DFT results

[r²SCAN] SrLa2YIr [#123]: atomic volume = 37 A^3/atom
[r²SCAN] Dy6Zn23 [#225]: 5d-projected electron count per Dy site in the occupied bands = 2.9, centre of gravity of the occupied Dy 5d states with respect to the Fermi energy = -2.04 eV, 3d-projected electron count per Zn site in the occupied bands = 10, centre of gravity of the occupied Zn 3d states with respect to the Fermi energy = -7.67 eV
[r²SCAN] Fe2IrB [#63]: V_zz(Fe) = 1.21 ×10²¹ V/m², asymmetry parameter of the electric field gradient at Fe = 0.83, V_zz(B) = -0.26 ×10²¹ V/m², asymmetry parameter of the electric field gradient at B = 0.18, B quadrupolar coupling magnitude = 0.253 MHz, position of the highest-frequency peak in the boron NQR spectrum = 0.127 MHz
[r2SCAN+U] BaCo2V2O8 [#148]: dE_g/dP = -9.7 meV/GPa, calculated derivative of the band gap with respect to ln V = 0.63 eV, calculated direct-gap volume deformation potential a_V = 0.56 eV, normalized volume derivative of the magnetic moment, (V/M)(dM/dV) = 0.04, bulk modulus (K) = 65.4 GPa
[r²SCAN] LaCu2Ag2 [#139]: reflectance dip wavelength = 500 nm, R at the reflectance dip = 46 %
[r2SCAN+U] SrNiPuO6 [#15]: separation of the two highest valence bands in the VBM spin channel = 0.00 eV
[r2SCAN+rVV10] NpBrCl4 [#2]: saturation magnetization = 0.13 T
[r²SCAN] MgIr2Al2 [#127], recoil-free γ-ray resonance absorption by iridium-193: Ir Mössbauer shift δ (w.r.t. Ir metal) = 0.17 mm/s
[r²SCAN] HfTi3Ga2 [#26]: atomic volume = 18 A^3/atom
[r2SCAN+rVV10] K2PmDyS4 [#10]: hole eff. mass (b direction) = 0.64 m0, a-axis hole mass m_h,a = 0.64 m0, effective mass of holes along c* = 3.4 m0
[r²SCAN] Ta6NbAl [#200]: bandgap calculated with spin–orbit coupling (SOC) = 0.00 eV
[r²SCAN] La2Ir4CuGe3 [#115]: elastic modulus c11 = 222 GPa, elastic modulus c12 = 129 GPa, elastic modulus c13 = 131 GPa, elastic modulus c33 = 225 GPa, elastic modulus c44 = 54.9 GPa, elastic modulus c66 = 58.2 GPa